1. CaMg$_2$Ti$_2$O$_7$ in Cmc2$_1$: r2SCAN shifted to the HSE06 gap n$_∞$ 2.10, ε$_{inf}$ 4.43, refractive index n (λ = 589 nm) 2.17, birefringence Δn at long wavelengths 0.001, Δn at 589 nm 0.005, Abbe number V$_d$ 22